| Formula | Space group | Case | Theory | Remark | Work function [eV] |
|---|---|---|---|---|---|
| Ru (ruthenium) | - | (10-10) film, ~9 Å thick | DFT-PBE | - | 4.75 |
| ScInN2 | - | (11-20) film, ~8 Å slab cut parallel to {110} of the cubic parent structure, with P occupying the outermost N sites | rev-vdW-DF2 | doubtful: this method may have relaxed the cell to another structure than the given one | 4.75 |
| MnP (manganese phosphide) | - | (100) film, ~10 Å thick | DFT-PBEsol | - | 4.90 |
| (001) epsilon-dititanium nitride surface | No. 136 | film 7.5 angstroms in thickness | DFT-PBEsol | - | 3.20 |
| (11-20) trigonal CSi3 surface | No. 156 | film 10.1 angstroms in thickness | DFT-PBEsol | - | 4.67 |
| (10-10) L11 NiCu surface | No. 166 | film 3.6 angstroms in thickness | vdW-DF-C09 | - | 4.91 |
| MgAl5 | - | (010) film, about 7 Å thick ({110} on the underlying cubic axes), with Zn for the outermost Al | DFT (LDA) | - | 4.13 |
| (110) beta′-CuZn surface | - | film 10.3 angstroms in thickness | optB88-vdW | - | 4.47 |